DFT results

In$_2$ScS$_4$ (No. 166), same cell size and shape as ScIn$_2$Se$_4$; optB88-vdW; density of states within about 0.2 eV of the Fermi energy: 0.510 states/eV per atom